First-principles data

technetium(III) chloride (C2/m), nanosheet, thickness of 3 layers | r²SCAN+D3(BJ) | workfunction 5.59 eV
Si3CGe2 (Cm) | r2SCAN meta-GGA | a-axis length 12.11 Å | length of lattice vector b 3.659 Å | c-axis length 5.172 Å
alpha-germanium(II) selenide, Mn substitutional on Ge, 1/16 substitution | r2SCAN meta-GGA | total magnetic moment per cell 5 μ_B | maximum atom-resolved spin moment 4.418 μ_B
K2MgGeS4 (I-42m) | HSE06 hybrid DFT | theoretical Eg (direct) 4.207 eV
CrRh3 intermetallic (Pm-3m), (311) face, 5.6 Å thick layer | PET-OMat-S (machine-learned potential) | surface energy per unit area 2.57 J/m²
Mg2CdZn2Se5 (magnesium cadmium zinc selenide) (I-4m2), (100) face, 4.1 Å thick layer | PBEsol+D3 | theoretical Eg (direct) 2.584 eV
theta-TaN (P-6m2), (11-20) surface, 7.3 Å film | SevenNet-0 (machine-learned potential) | surface energy per unit area 2.02 J/m²
Sr3Fe3Si2NbO14 (P321), Ga substituting for Si, 1 in 6 | r²SCAN+rVV10 (remark: not the ground state) | total magnetic moment per cell 44 μ_B | maximum atom-resolved spin moment 3.866 μ_B
double perovskite strontium aluminum niobate, Lu substitutional on Sr, 1/8 substitution | DFT (PBEsol) (remark: doubtful) | total magnetic moment per cell 0.135 μ_B | maximum atom-resolved spin moment 0.023 μ_B
Sr4Ir2Cd3In (Cm) | r²SCAN+SOC | density of states within about 0.4 eV of the Fermi energy 0.575 states/eV per atom
Mg2PbSnSe4 (magnesium lead tin selenide) (Pmm2), neutral Sn on the Mg site (site 1 of 2), supercell of 32 atoms | HSE06 hybrid DFT | mean radial displacement of the defect's first coordination shell (positive outward) 0.133 Å | largest displacement of a host atom 0.172 Å
PtTeCl2 (P21/m), Bi substitutional on Pt, 1/8 substitution | optB86b-vdW (remark: doubtful: it includes the strain energy of another functional's geometry) | ΔE_sub 0.14 eV
LaY2Sc3O9 (lanthanum yttrium scandium oxide) (P1), Ca substitutional on Y (site 1 of 2), 1/4 substitution | AM05 | total magnetic moment per cell 1 μ_B | maximum atom-resolved spin moment 0.416 μ_B
Hf2Ni2AlSb (hafnium nickel aluminum antimonide) (Fdd2), Zr substitutional on Hf, 1/8 substitution | r2SCAN meta-GGA | ΔE_sub -0.19 eV
HfAuIn intermetallic (Cmcm), (001) face, 8.4 Å thick layer | mBEEF | workfunction 3.97 eV
MnTeMoO6, Cl substitutional on O (3-fold site) in a sheet, 1/24 substitution | HSE06 hybrid DFT (remark: not the ground state) | theoretical HOMO-LUMO gap 1.628 eV | total magnetic moment per cell 21 μ_B | maximum atom-resolved spin moment 4.392 μ_B
Sc2InGaN4 (Pmmm), neutral Sc vacancy, 32-atom cell | r2SCAN meta-GGA | mean radial displacement of the defect's first coordination shell (positive outward) 0.104 Å | largest displacement of a host atom 0.132 Å
ScAl2 intermetallic (P63/mmc), Y substitutional on Sc, 1/12 substitution | r²SCAN+SOC | density of states within about 0.4 eV of the Fermi energy 0.544 states/eV per atom
TaRu3Si2 (P4/mmm) | rev-vdW-DF2 | cell volume per atom 13.6 A^3/atom
La8GeTe4S3 (R-3m) | r2SCAN meta-GGA | density of states within about 0.4 eV of the Fermi energy 0.456 states/eV per atom
La3Ni (Pnma), (100) surface, 10.5 Å film | DFT (PBEsol) | surface energy per unit area 1.00 J/m²
Ag3ZnAl6 intermetallic (P-3m1) | DFT (PBEsol) | density of states within about 0.2 eV of the Fermi energy 0.311 states/eV per atom
Mg3ZrIr4 intermetallic (Im-3m), neutral Ir on the Zr site, supercell of 32 atoms | HSE06 hybrid DFT | density of states within about 0.4 eV of the Fermi energy 0.324 states/eV per atom
Hf7TiC8 (hafnium titanium carbide) (C2/m), neutral Ti on the Hf site (site 1 of 4), supercell of 32 atoms | r2SCAN meta-GGA | mean radial displacement of the defect's first coordination shell (positive outward) -0.038 Å | largest displacement of a host atom 0.044 Å